Simulation summary

According to HSE06, Te$_{\mathrm{Se}}$ in tetragonal Ti$_{5}$Se$_{4}$ (I4/m) (on 1 of 12 sublattice sites) has a density of states within about 0.4 eV of the Fermi level of 0.540 states/eV per atom.
According to PBEsol, Fe$_{\mathrm{Mn}}$ in monoclinic LaMnF$_{5}$ (C2/c) (on 1 of 4 sublattice sites) (remark: not the ground state) has a net spin moment of the cell of 19 μB and a largest spin moment on one atom of 4.284 μB.
According to r²SCAN, the (11$\bar{2}$0) facet of trigonal NiAl$_{5}$ (P$\bar{3}$m1) (film thickness 8.4 Å) has a surface energy of 1.26 J/m².
At the r²SCAN level, the (100) facet of tetragonal Co$_{3}$Pt$_{4}$Ni (I4/mmm) (film thickness 9.4 Å) shows a work function of 5.03 eV.
According to PBEsol, Cu$_{\mathrm{Ag}}$ in tetragonal Co$_{4}$AgAl$_{5}$ (P4/mmm) (on 1 of 4 sublattice sites) has a lattice constant a of 2.823 Å, a lattice constant c of 15.10 Å, a mean distance from the doped site to its 12 nearest neighbours of 2.763 Å and a change in volume per atom of -1.255 %.
At the AM05 level, orthorhombic MgZr$_{5}$ScSn (Amm2) shows a density of states within about 0.4 eV of the Fermi level of 1.063 states/eV per atom.
According to r²SCAN, tetragonal AgCu$_{2}$GaS$_{4}$ (I$\bar{4}$2m) has a density of states within about 0.4 eV of the Fermi level of 0.608 states/eV per atom.
At the LDA level, V$_{\mathrm{Hf}}^{0}$ (next to 2 B and 4 C) in cubic Hf$_{4}$BC$_{3}$ (Pm$\bar{3}$m) (32-atom simulation cell, with respect to the elemental phases) (remark: doubtful: it includes the strain energy of another functional's geometry) shows a formation energy of 9.17 eV.
At the LDA level, monoclinic Cd$_{2}$Sn$_{2}$PAs$_{3}$ (C2) (remark: doubtful: it includes the strain energy of another functional's geometry) shows a formation energy of -0.07 eV per atom.
According to EV93, a (100) film of CaRuSn (about 9 Å thick, orientation given in the ordered crystal's axes, with cadmium in place of the outermost calcium) (remark: doubtful: a label or description may not fit the structure that was computed) has a density of states within about 0.2 eV of the Fermi level of 0.847 states/eV per atom.
According to HSE06, Sn$_{\mathrm{Se}}$ in α-GeSe (on 1 of 16 sublattice sites) (remark: doubtful: it includes the strain energy of another functional's geometry) has a substitution energy of 2.17 eV.
According to HSE06, a neutral Hf-on-Ti antisite in MgHfTi2O7 (C2) (33-atom cell) has a calculated widest gap near the Fermi level of 5.466 eV and a calculated gap between filled and empty levels of 5.466 eV.
At the LDA level, V$_{\mathrm{F}}^{0}$ in trigonal Na$_{2}$IrF$_{6}$ (P$\bar{3}$1m) (27-atom simulation cell, with respect to the elemental phases) (remark: doubtful: it includes the strain energy of another functional's geometry) shows a formation energy of 4.59 eV.
According to r²SCAN, S$_{\mathrm{Se}}$ in orthorhombic Pb$_{5}$Se$_{2}$Te$_{3}$ (Immm) (on 1 of 6 sublattice sites) has a lattice constant a of 4.498 Å, a lattice constant b of 6.414 Å, a lattice constant c of 22.55 Å, a mean distance from the doped site to its 6 nearest neighbours of 3.072 Å and a change in volume per atom of -0.613 %.
According to MS-B86bl, MgCd2Y3PtCu2 (Amm2) has a density of states within about 0.4 eV of the Fermi level of 0.782 states/eV per atom and an energy of mixing from Mg3Y3PtCu2 and Cd3Y3PtCu2 in the P-62m structure of -8.491 meV/atom.
According to HSE06, the (100) facet of monoclinic RbO$_{8}$ (C2/m) (film thickness 14.0 Å) has a density of states within about 0.2 eV of the Fermi level of 0.193 states/eV per atom.
According to PBEsol+D3(BJ), Al$_{\mathrm{In}}^{0}$ (site 1 of 2) in monoclinic In$_{4}$AlAs$_{5}$ (Cm) (30-atom simulation cell, with respect to the elemental phases) (remark: doubtful: it includes the strain energy of another functional's geometry) has a formation energy of -0.35 eV.
At the PBEsol level, Au$_{\mathrm{Cu}}$ in tetragonal Mg$_{4}$CuO$_{5}$ (I4/mmm) (on 1 of 5 sublattice sites) shows a density of states within about 0.4 eV of the Fermi level of 0.208 states/eV per atom, a spin polarisation near the Fermi level of -6.47 %, a net spin moment of the cell of 0.737 μB and a largest spin moment on one atom of 0.128 μB.
According to PBEsol, TiNb2As (I-4) has a formation energy of -0.56 eV per atom.
At the LDA level, In$_{\mathrm{Sn}}$ (site 3 of 3) in tetragonal Ni$_{5}$Sn$_{7}$ (I4mm) (on 1 of 21 sublattice sites) (remark: doubtful: it includes the strain energy of another functional's geometry) shows a substitution energy of -0.53 eV.
According to HSE06, the (10-11) surface of Bi (P63/mmc) (7.7 Å film) (remark: doubtful: it includes the strain energy of another functional's geometry) has a surface energy of 0.45 J/m². When Bi (phase not stated) is measured, the mean surface energy is 0.55 J/m² (523 K, approximate value).
At the PBEsol level, V$_{\mathrm{Co}}^{0}$ (6-fold site) in rhombohedral Zr$_{4}$Co$_{7}$Ge$_{3}$Si$_{3}$ (R3m) (periodic cell with 34 atoms) (remark: doubtful: the average over energy may be far from the value at the Fermi level itself, and can even change the other way) shows a density of states within about 0.4 eV of the Fermi level of 0.538 states/eV per atom.
According to WC, hexagonal Y$_{3}$MnAl$_{3}$Ge$_{2}$ (P$\bar{6}$2m) has a density of states within about 0.4 eV of the Fermi level of 0.508 states/eV per atom, a spin polarisation near the Fermi level of -48.36 %, a largest spin moment on one atom of 1.822 μB, a magnetocrystalline anisotropy (positive for an easy axis) of -0.029 meV/atom, a magnetocrystalline anisotropy per volume (positive for an easy axis) of -0.245 MJ/m³ and an orbital moment of the most magnetic element of 0.043 μB.
According to HSE06, the (001) facet of orthorhombic Ti$_{2}$VGe$_{6}$ (C222) (film thickness 20.0 Å) has a work function of 3.95 eV.
At the HISS level, the (001) facet of tetragonal WVO$_{4}$ (P$\bar{4}$2$_{1}$m) (film thickness 11.1 Å) shows an ionization potential of 6.44 eV.
According to HSE06, Cl substituting for Se (site 2 of 2) in Y8GaP3Se4 (R-3m) (1 in 8) has a substitution energy of 1.03 eV.
According to BEEF-vdW, V substituting for Pb (site 2 of 2) in PtNiPb2O6 (R3) (1 in 6) (remark: not the ground state) has a density of states within about 0.4 eV of the Fermi level of 0.322 states/eV per atom, a spin polarisation near the Fermi level of -21.30 %, a net spin moment of the cell of 5.212 μB and a largest spin moment on one atom of 1.448 μB.
According to r²SCAN, monoclinic Fr$_{2}$N$_{2}$Br (C2/m) has a volume of 37.0 Å³ per atom.
According to r²SCAN, Ga substituting for B in Sr3B2O6 (R-3c) (1 in 8) has a substitution energy of 3.28 eV.
At the r²SCAN level, PdZn3 (I4/mmm) shows a formation energy of -0.37 eV per atom.
According to PBEsol, the (11$\bar{2}$0) facet of rhombohedral BaNiCu$_{2}$ (R$\bar{3}$m) (film thickness 6.2 Å) has a surface energy of 1.07 J/m².
According to BLYP, the (001) surface of alpha-CsReO4 (I41/amd) (14.7 Å film) has an electron affinity of 3.00 eV.